We ran harmonic transition-state theory on optB88-vdW//rev-vdW-DF2 on the reaction Ru(EtCp)(dmpd)* → Ru(CH3C(CH)CHC(CH2)CH3)(EtCp)* + H* on Ru(0001) precovered with 7.5 NH per nm² (1.59 nm² cell, dmpd: 2,4-dimethylpentadienyl) (remark: the same calculation in rev-vdW-DF2 missed its lab check on clean surfaces' barriers; may be too fast, as any rise to the separated fragments isn't counted) and found that its log10 of the rate constant of the forward reaction in s⁻¹ at 200 °C is 5.4, its log10 of the rate constant of the forward reaction in s⁻¹ at 300 °C is 6.7 and its log10 of the rate constant of the forward reaction in s⁻¹ at 400 °C is 7.6.
We ran harmonic transition-state theory on rev-vdW-DF2 on scission of surface-bound CH2NH into surface-bound CH2 and NH on Rh(111) (remark: this method missed its lab check on barriers) and found that its log10 of the rate constant of the forward reaction in s⁻¹ at 200 °C is 0.2, its log10 of the rate constant of the forward reaction in s⁻¹ at 300 °C is 2.6, its log10 of the rate constant of the forward reaction in s⁻¹ at 400 °C is 4.3, its base-10 logarithm of the per-site reverse rate constant in s⁻¹ at 300 °C and unit coverages is -1.1 and its log10 of the reaction probability per incident gas molecule at 300 °C is -0.7.
When the reaction Ir(Me-amd)(CO)2* + H* → Ir(CO)2* + HMe-amd* on Si-terminated IrSi(011) (axes b < a < c) (HMe-amd: N,N'-dimethylacetamidine, Me-amd: N,N'-dimethylacetamidinate) is calculated with harmonic transition-state theory on rev-vdW-DF2 (remark: this method missed its lab check on barriers), the log10 of the forward rate coefficient in s⁻¹ per surface site at 200 °C, for unit coverages of the reactants is 8.0, the log10 of the forward rate coefficient in s⁻¹ per surface site at 300 °C, for unit coverages of the reactants is 8.8, the log10 of the forward rate coefficient in s⁻¹ per surface site at 400 °C, for unit coverages of the reactants is 9.4 and the base-10 logarithm of the per-site reverse rate constant in s⁻¹ at 300 °C and unit coverages is 2.3.
When SiClI2(ads) → SiClI(ads) + I(ads) on Si-terminated C54-phase TiSi2(111) is calculated with harmonic transition-state theory on r²SCAN+rVV10//rev-vdW-DF2 (remark: the same calculation in rev-vdW-DF2 missed its lab check on barriers), the log10 of the rate constant of the forward reaction in s⁻¹ at 200 °C is 11.5, the log10 of the rate constant of the forward reaction in s⁻¹ at 300 °C is 11.6, the log10 of the rate constant of the forward reaction in s⁻¹ at 400 °C is 11.8 and the base-10 logarithm of the per-site reverse rate constant in s⁻¹ at 300 °C and unit coverages is 9.7.
When dissociation of adsorbed Ir(cyclo[CCHCHCHCH]) into Ir* and cyclo[CCHCHCHCH]* on Ir(211) is calculated with harmonic transition-state theory on optB88-vdW//rev-vdW-DF2 (remark: the same calculation in rev-vdW-DF2 missed its lab check on barriers), the log10 of the rate constant of the forward reaction in s⁻¹ at 200 °C is -0.9, the log10 of the rate constant of the forward reaction in s⁻¹ at 300 °C is 1.6, the log10 of the rate constant of the forward reaction in s⁻¹ at 400 °C is 3.4 and the base-10 logarithm of the per-site reverse rate constant in s⁻¹ at 300 °C and unit coverages is 4.2.
We ran harmonic transition-state theory on r²SCAN+rVV10//rev-vdW-DF2 on the surface reaction Al(N(CH3)2)3Cl(ads) → Al(N(CH3)2)3(ads) + Cl(ads) on Al3Sc(111) with mixed Al/Sc termination (remark: the same calculation in rev-vdW-DF2 missed its lab check on barriers) and found that its log10 of the rate constant of the forward reaction in s⁻¹ at 200 °C is 7.4, its log10 of the rate constant of the forward reaction in s⁻¹ at 300 °C is 8.7, its log10 of the rate constant of the forward reaction in s⁻¹ at 400 °C is 9.6 and its base-10 logarithm of the per-site reverse rate constant in s⁻¹ at 300 °C and unit coverages is 5.6.
We ran harmonic transition-state theory on r²SCAN+rVV10//rev-vdW-DF2 on scission of surface-bound SiH3CH3 into surface-bound CH3 and SiH3 on Cu(111) (remark: the same calculation in rev-vdW-DF2 missed its lab check on barriers; a lower path, on which other bonds change too, may exist) and found that its log10 of the rate constant of the forward reaction in s⁻¹ at 200 °C is -3.8, its log10 of the rate constant of the forward reaction in s⁻¹ at 300 °C is -0.9, its log10 of the rate constant of the forward reaction in s⁻¹ at 400 °C is 1.1, its base-10 logarithm of the per-site reverse rate constant in s⁻¹ at 300 °C and unit coverages is 1.7 and its log10 of the reaction probability per incident gas molecule at 300 °C is -10.1.
When AlH(CH3)2Br* + TaBr4* → Ta(CH3)Br4* + AlH(CH3)Br* on Al3Ta(110) (Al termination) is calculated with harmonic transition-state theory on rev-vdW-DF2 (remark: this method missed its lab check on barriers; a lower path, on which other bonds change too, may exist; only an estimate, as no saddle converged), the log10 of the forward rate coefficient in s⁻¹ per surface site at 200 °C, for unit coverages of the reactants is -10.3, the log10 of the forward rate coefficient in s⁻¹ per surface site at 300 °C, for unit coverages of the reactants is -6.5, the log10 of the forward rate coefficient in s⁻¹ per surface site at 400 °C, for unit coverages of the reactants is -3.9 and the base-10 logarithm of the per-site reverse rate constant in s⁻¹ at 300 °C and unit coverages is -0.6.
When Mo(CH2CHCH2)4* + O* → Mo(CH2CHCH2)3* + CH2CH(CH2)O* on Mo(110) is calculated with harmonic transition-state theory on RPBE//rev-vdW-DF2 (remark: only an estimate, as no saddle converged), the log10 of the forward rate coefficient in s⁻¹ per surface site at 200 °C, for unit coverages of the reactants is -15.5, the log10 of the forward rate coefficient in s⁻¹ per surface site at 300 °C, for unit coverages of the reactants is -10.8, the log10 of the forward rate coefficient in s⁻¹ per surface site at 400 °C, for unit coverages of the reactants is -7.5 and the base-10 logarithm of the per-site reverse rate constant in s⁻¹ at 300 °C and unit coverages is -23.9.
When the reaction CH3CCHC(CH3)O* → CH3CCH* + CH3CO* on Si-terminated CoSi2(111) is calculated with harmonic transition-state theory on optB88-vdW//rev-vdW-DF2 (remark: the same calculation in rev-vdW-DF2 missed its lab check on barriers), the log10 of the rate constant of the forward reaction in s⁻¹ at 200 °C is 6.0, the log10 of the rate constant of the forward reaction in s⁻¹ at 300 °C is 7.1, the log10 of the rate constant of the forward reaction in s⁻¹ at 400 °C is 7.9 and the base-10 logarithm of the per-site reverse rate constant in s⁻¹ at 300 °C and unit coverages is 5.4.
When Al(CH3)I(ads) → Al(CH3)(ads) + I(ads) on Al-terminated θ-phase CuAl2(001) is calculated with harmonic transition-state theory on r²SCAN+rVV10//rev-vdW-DF2 (remark: the same calculation in rev-vdW-DF2 missed its lab check on barriers), the log10 of the rate constant of the forward reaction in s⁻¹ at 200 °C is 8.4, the log10 of the rate constant of the forward reaction in s⁻¹ at 300 °C is 9.2, the log10 of the rate constant of the forward reaction in s⁻¹ at 400 °C is 9.7 and the base-10 logarithm of the per-site reverse rate constant in s⁻¹ at 300 °C and unit coverages is 8.6.
When the elementary step CH3CH2CH* → CH3CH2C* + H* at the Ni/Si-terminated (111) surface of NiSi is calculated with harmonic transition-state theory on r²SCAN+rVV10//rev-vdW-DF2 (remark: the same calculation in rev-vdW-DF2 missed its lab check on barriers), the log10 of the rate constant of the forward reaction in s⁻¹ at 200 °C is 1.8, the log10 of the rate constant of the forward reaction in s⁻¹ at 300 °C is 3.8, the log10 of the rate constant of the forward reaction in s⁻¹ at 400 °C is 5.3 and the base-10 logarithm of the per-site reverse rate constant in s⁻¹ at 300 °C and unit coverages is 2.5.
We ran harmonic transition-state theory on r²SCAN+rVV10//rev-vdW-DF2 on dissociation of adsorbed SiH2F2 into SiH2F* and F* on Si-terminated t-MoSi2(112) (tetragonal) (remark: the same calculation in rev-vdW-DF2 missed its lab check on barriers) and found that its log10 of the rate constant of the forward reaction in s⁻¹ at 200 °C is 3.5, its log10 of the rate constant of the forward reaction in s⁻¹ at 300 °C is 4.9, its log10 of the rate constant of the forward reaction in s⁻¹ at 400 °C is 5.9, its base-10 logarithm of the per-site reverse rate constant in s⁻¹ at 300 °C and unit coverages is -3.3 and its log10 of the reaction probability per incident gas molecule at 300 °C is -8.1.
When cyclo[CCCHCHCH]* ⟶ CCHCHCHC* on RhAl(110) with mixed Al/Rh termination is calculated with harmonic transition-state theory on rev-vdW-DF2 (remark: this method missed its lab check on barriers), the log10 of the rate constant of the forward reaction in s⁻¹ at 200 °C is 4.0, the log10 of the rate constant of the forward reaction in s⁻¹ at 300 °C is 5.6, the log10 of the rate constant of the forward reaction in s⁻¹ at 400 °C is 6.7 and the log10 kr (s⁻¹) for the reverse reaction at 300 °C is 7.9.
We ran harmonic transition-state theory on rev-vdW-DF2 on cleavage of hydrogen from surface-bound SiHCl2, with SiCl2 and H both staying adsorbed, on Mo3Si(110) terminated by silicon (remark: this method missed its lab check on barriers) and found that its log10 of the rate constant of the forward reaction in s⁻¹ at 200 °C is 9.1, its log10 of the rate constant of the forward reaction in s⁻¹ at 300 °C is 9.8, its log10 of the rate constant of the forward reaction in s⁻¹ at 400 °C is 10.3 and its base-10 logarithm of the per-site reverse rate constant in s⁻¹ at 300 °C and unit coverages is 11.5.
When bond cleavage in Mo(NH)F* yielding MoNF* and H* on the Mo/N-terminated (001) facet of β-phase Mo2N is calculated with harmonic transition-state theory on r²SCAN+rVV10//rev-vdW-DF2 (remark: the same calculation in rev-vdW-DF2 missed its lab check on barriers), the log10 of the rate constant of the forward reaction in s⁻¹ at 200 °C is 1.5, the log10 of the rate constant of the forward reaction in s⁻¹ at 300 °C is 3.5, the log10 of the rate constant of the forward reaction in s⁻¹ at 400 °C is 5.0 and the base-10 logarithm of the per-site reverse rate constant in s⁻¹ at 300 °C and unit coverages is 3.7.
We ran harmonic transition-state theory on optB88-vdW//rev-vdW-DF2 on the dissociation of adsorbed OH into adsorbed H and O on Ni(111) (remark: the same calculation in rev-vdW-DF2 missed its lab check on barriers) and found that its log10 of the rate constant of the forward reaction in s⁻¹ at 200 °C is 3.4, its log10 of the rate constant of the forward reaction in s⁻¹ at 300 °C is 5.1, its log10 of the rate constant of the forward reaction in s⁻¹ at 400 °C is 6.3 and its base-10 logarithm of the per-site reverse rate constant in s⁻¹ at 300 °C and unit coverages is 3.1.
When the reaction SiH2F2* → SiH2F* + F* on Si-terminated tetragonal WSi2(112) is calculated with harmonic transition-state theory on r²SCAN+rVV10//rev-vdW-DF2 (remark: the same calculation in rev-vdW-DF2 missed its lab check on barriers), the log10 of the rate constant of the forward reaction in s⁻¹ at 200 °C is 5.3, the log10 of the rate constant of the forward reaction in s⁻¹ at 300 °C is 6.3, the log10 of the rate constant of the forward reaction in s⁻¹ at 400 °C is 7.0, the base-10 logarithm of the per-site reverse rate constant in s⁻¹ at 300 °C and unit coverages is -2.8 and the log10 of the reaction probability per incident gas molecule at 300 °C is -6.7.
We ran harmonic transition-state theory on rev-vdW-DF2 on the reaction RuCl2(CO)2* → RuCl(CO)2* + Cl* on Al-terminated RuAl(100) (remark: this method missed its lab check on barriers; the barrier may be too low, as DFT didn't follow the whole path) and found that its log10 of the rate constant of the forward reaction in s⁻¹ at 200 °C is 10.3, its log10 of the rate constant of the forward reaction in s⁻¹ at 300 °C is 11.0, its log10 of the rate constant of the forward reaction in s⁻¹ at 400 °C is 11.5 and its base-10 logarithm of the per-site reverse rate constant in s⁻¹ at 300 °C and unit coverages is 4.0.
We ran harmonic transition-state theory on r²SCAN+rVV10//rev-vdW-DF2 on the formation of SiH3SiH2SiH2* and HCl* from Si3H8* and Cl* on the Si-terminated (011) facet of MnP-type RhSi (b < a < c setting) (remark: the same calculation in rev-vdW-DF2 missed its lab check on barriers; only an estimate, as no saddle converged) and found that its log10 of the forward rate coefficient in s⁻¹ per surface site at 200 °C, for unit coverages of the reactants is 0.1, its log10 of the forward rate coefficient in s⁻¹ per surface site at 300 °C, for unit coverages of the reactants is 2.6, its log10 of the forward rate coefficient in s⁻¹ per surface site at 400 °C, for unit coverages of the reactants is 4.4 and its base-10 logarithm of the per-site reverse rate constant in s⁻¹ at 300 °C and unit coverages is 3.7.